Simulation summary

reaction Ru(dmbd)(CO)3* → Ru(CH3C(CH)C(CH2)CH3)(CO)3* + H* on Ru(0001) precovered with 3.8 NH per nm², 1.59 nm² cell, dmbd: 2,3-dimethylbutadiene by harmonic transition-state theory on r²SCAN+rVV10//rev-vdW-DF2 (remark: the same calculation in rev-vdW-DF2 missed its lab check on clean surfaces' barriers; DFT didn't follow the whole path; may be too fast, as any rise to the separated fragments isn't counted) -> 200 °C forward rate constant, log10(k/s⁻¹) 9.6, 300 °C forward rate constant, log10(k/s⁻¹) 10.4, 400 °C forward rate constant, log10(k/s⁻¹) 10.9, log₁₀ of the reaction probability per gas-surface collision at 300 °C, without blocking by the layer 0.0